Calculated properties

With r²SCAN+rVV10, we obtain for an N atom (bonded to 3 H, and to Hf of the surface; donating an H bond to O) of intact adsorbed NH3 on aminated monoclinic HfO2(001) with 3.8 × 10¹⁴ cm⁻² bridging NH2 and 3.8 × 10¹⁴ cm⁻² bridging OH (surface concentration Γ = 0.95 nm⁻²) (remark: the surface is metastable, as it has a lower form) a shortest bond length N-H of 1.01 Å, a longest bond length N-H of 1.02 Å, a bond length N-Hf (to the surface) of 2.42 Å, a hydrogen-bond length from H to its acceptor (donated to O) of 2.20 Å and a height above the adsorbate-free surface's top heavy atom of 0.9 Å.